First-principles data

Zr3Mo3GaSn (R3, No. 146), +2.25% [1-100] uniaxial strain by vdW-DF-cx → density of states N(E) averaged over approximately EF ± 0.2 eV 1.048 states/eV per atom
Ruddlesden-Popper Eu2TiO4 by GGA-PBE (remark: doubtful) → density of states N(E) averaged over approximately EF ± 0.2 eV 0.566 states/eV per atom, spin polarisation near the Fermi level 82.82 %
ZrPtSi4 (Amm2, No. 38), under an applied pressure of 12 GPa by r²SCAN → density of states N(E) averaged over approximately EF ± 0.2 eV 0.408 states/eV per atom
W3Ge2Si4 (Cm, No. 8), under an applied pressure of 2 GPa by r²SCAN → density of states N(E) averaged over approximately EF ± 0.2 eV 0.086 states/eV per atom
RuCo3Si4 (R3, No. 146), +1% biaxial strain parallel to (0001) by r²SCAN+rVV10 → density of states N(E) averaged over approximately EF ± 0.2 eV 0.469 states/eV per atom, spin polarisation near the Fermi level -46.13 %, maximum spin magnetic moment on a single atom 0.545 μB
LuNi2B2C (I4/mmm, No. 139), under an applied pressure of 2 GPa by GGA-PBEsol → density of states N(E) averaged over approximately EF ± 0.2 eV 0.488 states/eV per atom
L10 NiFe by r²SCAN+rVV10 → density of states N(E) averaged over approximately EF ± 0.2 eV 0.597 states/eV per atom, Fermi velocity averaged over the Fermi surface 5.314 10⁵ m/s, spin polarisation near the Fermi level -56.71 %, maximum spin magnetic moment on a single atom 2.923 μB [experiment: Fe0.5Ni0.5 (alloy, Fm-3m): ordered moment 2.6 μB (for Fe, neutron diffraction and magnetometry)]
Ti3Co3GeSi2 (P-62m, No. 189), +0.8% biaxial strain parallel to (0001) by optB86b-vdW → density of states N(E) averaged over approximately EF ± 0.2 eV 0.827 states/eV per atom
ZrSnSe4 (P-4m2), on the lattice of ZrSnS4 by LAK → density of states N(E) averaged over approximately EF ± 0.2 eV 0.102 states/eV per atom
Nb2MnSi6 (C222, No. 21), (001)-plane biaxial strain: +3%, cell clamped out of plane by LDA → density of states N(E) averaged over approximately EF ± 0.2 eV 0.328 states/eV per atom, spin polarisation near the Fermi level -28.43 %, maximum spin magnetic moment on a single atom 0.933 μB
TaReS3Se (P3m1, No. 156) by LDA → density of states N(E) averaged over approximately EF ± 0.2 eV 0.736 states/eV per atom, maximum spin magnetic moment on a single atom 0.000 μB
PdIn2 (R3m, No. 160), constrained to the AuIn2 lattice by GGA-PBE → density of states N(E) averaged over approximately EF ± 0.2 eV 0.482 states/eV per atom, Fermi velocity averaged over the Fermi surface 7.735 10⁵ m/s
HfAgGa2 (P4/mmm, No. 123) by GGA-PBEsol → density of states N(E) averaged over approximately EF ± 0.2 eV 0.324 states/eV per atom, Fermi velocity averaged over the Fermi surface 7.118 10⁵ m/s
SbB3N2P2 (Pm), at 20 GPa by r²SCAN+rVV10 → density of states N(E) averaged over approximately EF ± 0.2 eV 0.176 states/eV per atom
ordered HgGaS0.5Se1.5 (P3m1, No. 156) by PBE+D4 → density of states N(E) averaged over approximately EF ± 0.2 eV 0.579 states/eV per atom
In2GaP2Sb (I4mm, No. 107), constrained to the In2GaAs2Sb lattice by GGA-PBEsol → density of states N(E) averaged over approximately EF ± 0.2 eV 0.602 states/eV per atom
Pt4Pd2GeSi2 (Immm), +1.5% uniaxial strain along [010] by MS2 → density of states N(E) averaged over approximately EF ± 0.2 eV 0.292 states/eV per atom
Cd3SnTe4 (P4/mmm, No. 123) by GGA-PBEsol → density of states N(E) averaged over approximately EF ± 0.2 eV 0.300 states/eV per atom
LiInO2 (P4/mmm, No. 123), under an applied pressure of 20 GPa by vdW-DF2 → density of states N(E) averaged over approximately EF ± 0.2 eV 0.095 states/eV per atom
W3Al5 (P4/mmm) by LDA → density of states N(E) averaged over approximately EF ± 0.2 eV 0.617 states/eV per atom
AuAg2PdIn (R3m, No. 160), -1.2% biaxial strain parallel to (0001) by r²SCAN+rVV10 → density of states N(E) averaged over approximately EF ± 0.2 eV 0.290 states/eV per atom
In2B3N3As2 (R3m, No. 160), under an applied pressure of 6 GPa by LDA (remark: doubtful) → density of states N(E) averaged over approximately EF ± 0.2 eV 0.168 states/eV per atom
AgPdCuBi (P3m1) by WC → density of states N(E) averaged over approximately EF ± 0.2 eV 0.375 states/eV per atom, Fermi velocity averaged over the Fermi surface 7.563 10⁵ m/s
TiRu3Al6 (Amm2, No. 38), under an applied pressure of 20 GPa by GGA-PBEsol → density of states N(E) averaged over approximately EF ± 0.2 eV 0.385 states/eV per atom